Computed values

r²SCAN+U gives orthorhombic Y3CoO6 [#36] a magnetic moment per atom of 0.4 μ_B/atom.